Computed values

With rev-vdW-DF2, we obtain for Sb_6 on bare Si(100)-p(2×2) with tilted (buckled) dimers (most stable cluster geometry obtained, surface reaction not included) (remark: the same calculation in r2SCAN+rVV10 missed its lab check; the intact adatom is only metastable) a binding energy per atom against isolated adatoms (positive if bound) of 0.62 eV and an energy to detach one atom as an isolated adatom of 1.48 eV.